Simulation summary

- magnesium titanium trioxide(100) slab [P$\bar{1}$, no. 2], 15.1 Å film: r²SCAN ionization energy 5.80 eV
- IrCo$_2$Cu$_2$Al$_5$(010) slab [C2/m, no. 12], 4.0 Å film: HSE (remark: doubtful: it includes the strain energy of another functional's geometry) surface energy 1.74 J/m2
- TiMoSiC$_3$ [P3m1, no. 156], $\mathrm{N_{C}}$ defect (site 1 of 6), 1 in 18: r²SCAN lattice constant a 3.218 Å, lattice constant c 16.01 Å, mean distance from the doped site to its 4 nearest neighbours 1.932 Å, change in volume per atom -1.086 %
- Zr2TiVN4 [R3m], (11-20) surface, 7.7 Å film: r²SCAN mean distance to the nearest neighbour 2.039 Å, distance between the film's outermost nuclei 6.429 Å, shortest distance between two atoms 1.823 Å